Compound  Symmetry  Case  Method  Result
NbW<sub>2</sub>MoS<sub>8</sub>  #156  +2% biaxial strain in the (0001) plane, other dimensions held  PBE+D3(BJ)  mean distance to the nearest neighbour 2.434 Å; shortest distance from S to its first shell of neighbours 2.422 Å; longest distance from S to its first shell of neighbours 2.455 Å
BaSrTi2O6  P4/mmm  on the lattice of BaCaTi2O6  DFT-PBEsol  mean distance to the nearest neighbour 2.107 Å; mean distance from the Sr site to its 12 nearest neighbours 2.737 Å